Simulation summary

ordered KSbTe1.5Se0.5 [No. 1] was studied in r2SCAN+rVV10, where its shortest Sb–Se bond length equals 2.57 angstrom, its shortest Sb–Te bond length equals 2.81 angstrom, its shortest K–Se bond length equals 3.35 angstrom and its shortest K–Te bond length equals 3.36 angstrom. the Mn-Co compound MnCo [No. 25] was studied in r2SCAN, where its d_NN(Co–Co) equals 2.34 angstrom, its shortest Mn–Co bond length equals 2.49 angstrom and its d_NN(Mn–Mn) equals 2.50 angstrom. Within r2SCAN, KBa2WO6 (potassium barium tungsten oxide) [No. 14] is found to have a shortest W–O bond length of 1.91 angstrom, a shortest K–O bond length of 2.60 angstrom and a shortest Ba–O bond length of 2.64 angstrom. Li2NpO4 (lithium neptunium oxide) [No. 62] was studied in r2SCAN+U, where its shortest Np–O bond length equals 1.88 angstrom and its shortest Li–O bond length equals 1.89 angstrom.